We ran RPBE on rescaled r2SCAN geometries on a suspended 0.65 nm diameter [2-1-10]-oriented nanowire of hexagonal vanadium disilicide [P6_222, No. 180] (12 atoms per unit cell, composition V4Si8, T = 300 K, transport along the wire axis) (remark: not checked against measurements; partly reconstructed from the ideal cut; functionals differ widely on its moments) and found that its G↑/(G↑ + G↓) in the ballistic limit (↑ = majority spin) is 55 %.